[SevenNet-l3i5 (machine-learned potential)] Ti4C2PS (P-6m2, hexagonal): C44 = 131.5 GPa, Voigt-Reuss-Hill Poisson ratio ν_VRH = 0.259, longitudinal wave speed cL in a polycrystal = 8.103 km s⁻¹, transverse sound velocity vt of the polycrystalline aggregate = 4.619 km s⁻¹, Debye temperature (elastic) = 658.1 K
[PET-OMAD-S (machine-learned potential)] Pt3Cu5 (R-3m, rhombohedral): C44 = 57.30 GPa, Voigt-Reuss-Hill Poisson ratio ν_VRH = 0.335, longitudinal wave speed cL in a polycrystal = 4.423 km s⁻¹, transverse sound velocity vt of the polycrystalline aggregate = 2.202 km s⁻¹, Debye temperature (elastic) = 313.4 K
[HISS] Fe4ZrSi3 (P4/mmm, tetragonal): C44 = 148.8 GPa, Voigt-Reuss-Hill Poisson ratio ν_VRH = 0.239, longitudinal wave speed cL in a polycrystal = 8.210 km s⁻¹, transverse sound velocity vt of the polycrystalline aggregate = 4.805 km s⁻¹, Debye temperature (elastic) = 710.5 K
[PET-MAD-S 1.6 (machine-learned potential)] BAl3PSb3 (R3m, rhombohedral): C44 = 30.18 GPa, Voigt-Reuss-Hill Poisson ratio ν_VRH = 0.355, empirical Vickers hardness estimate = 2.856 GPa, longitudinal wave speed cL in a polycrystal = 4.554 km s⁻¹, transverse sound velocity vt of the polycrystalline aggregate = 2.161 km s⁻¹, Debye temperature (elastic) = 247.5 K
[MACE-MPA-0 (machine-learned potential)] Zr2CuGe (P4/mmm, tetragonal): C44 = 66.61 GPa, Voigt-Reuss-Hill Poisson ratio ν_VRH = 0.349, longitudinal wave speed cL in a polycrystal = 4.547 km s⁻¹, transverse sound velocity vt of the polycrystalline aggregate = 2.191 km s⁻¹, Debye temperature (elastic) = 281.0 K
[MACE-MPA-0 (machine-learned potential)] LaAg2Al3 (P6/mmm, hexagonal): C44 = 49.35 GPa, Voigt-Reuss-Hill Poisson ratio ν_VRH = 0.279, longitudinal wave speed cL in a polycrystal = 4.864 km s⁻¹, transverse sound velocity vt of the polycrystalline aggregate = 2.695 km s⁻¹, Debye temperature (elastic) = 329.0 K
[HSE] Y3Fe2Hg (P4/mmm) (remark: not the ground state; doubtful): C44 = 45.85 GPa, Voigt-Reuss-Hill Poisson ratio ν_VRH = 0.263, longitudinal wave speed cL in a polycrystal = 4.016 km s⁻¹, transverse sound velocity vt of the polycrystalline aggregate = 2.276 km s⁻¹, Debye temperature (elastic) = 262.0 K
[PET-OMat-S (machine-learned potential)] ZrVSb (I4/mmm, tetragonal): C44 = 39.49 GPa, Voigt-Reuss-Hill Poisson ratio ν_VRH = 0.332, longitudinal wave speed cL in a polycrystal = 4.969 km s⁻¹, transverse sound velocity vt of the polycrystalline aggregate = 2.494 km s⁻¹, Debye temperature (elastic) = 309.3 K
[PET-MAD-S 1.6 (machine-learned potential)] ScTi2Al4 (I4/mmm): C44 = 66.49 GPa, Voigt-Reuss-Hill Poisson ratio ν_VRH = 0.223, longitudinal wave speed cL in a polycrystal = 7.165 km s⁻¹, transverse sound velocity vt of the polycrystalline aggregate = 4.278 km s⁻¹, Debye temperature (elastic) = 542.8 K
[PET-OMAD-S (machine-learned potential)] Sr2PdAg (P4/mmm, tetragonal): C44 = 19.32 GPa, Voigt-Reuss-Hill Poisson ratio ν_VRH = 0.288, longitudinal wave speed cL in a polycrystal = 3.244 km s⁻¹, transverse sound velocity vt of the polycrystalline aggregate = 1.770 km s⁻¹, Debye temperature (elastic) = 197.6 K
[SevenNet-l3i5 (machine-learned potential)] Fe4Ga3Ge (P4/mmm, tetragonal): C44 = 94.92 GPa, Voigt-Reuss-Hill Poisson ratio ν_VRH = 0.307, longitudinal wave speed cL in a polycrystal = 4.947 km s⁻¹, transverse sound velocity vt of the polycrystalline aggregate = 2.608 km s⁻¹, Debye temperature (elastic) = 377.0 K
[SevenNet-l3i5+D3(BJ) (machine-learned potential)] K2NaAuO (P4/mmm): C44 = 16.15 GPa, Voigt-Reuss-Hill Poisson ratio ν_VRH = 0.256, longitudinal wave speed cL in a polycrystal = 3.317 km s⁻¹, transverse sound velocity vt of the polycrystalline aggregate = 1.899 km s⁻¹, Debye temperature (elastic) = 215.4 K
[HSE] Ca2LaSc (P4mm, tetragonal): C44 = 19.55 GPa, Voigt-Reuss-Hill Poisson ratio ν_VRH = 0.239, longitudinal wave speed cL in a polycrystal = 3.884 km s⁻¹, transverse sound velocity vt of the polycrystalline aggregate = 2.275 km s⁻¹, Debye temperature (elastic) = 224.4 K
[GGA-PBEsol] Zn3In2Se6 (R3, rhombohedral): C44 = 16.98 GPa, Voigt-Reuss-Hill Poisson ratio ν_VRH = 0.285, longitudinal wave speed cL in a polycrystal = 3.609 km s⁻¹, transverse sound velocity vt of the polycrystalline aggregate = 1.978 km s⁻¹, Debye temperature (elastic) = 224.6 K, hole effective mass (harmonic mean over directions) = 0.322 m0
[PET-OMAD-S (machine-learned potential)] Mg2CdP2 (P3m1): C44 = 25.94 GPa, Voigt-Reuss-Hill Poisson ratio ν_VRH = 0.326, longitudinal wave speed cL in a polycrystal = 5.061 km s⁻¹, transverse sound velocity vt of the polycrystalline aggregate = 2.574 km s⁻¹, Debye temperature (elastic) = 318.7 K
[GGA-PBEsol] In2GaSb2As (P3m1): C44 = 21.32 GPa, Voigt-Reuss-Hill Poisson ratio ν_VRH = 0.290, empirical Vickers hardness estimate = 3.601 GPa, longitudinal wave speed cL in a polycrystal = 3.789 km s⁻¹, transverse sound velocity vt of the polycrystalline aggregate = 2.061 km s⁻¹, Debye temperature (elastic) = 219.2 K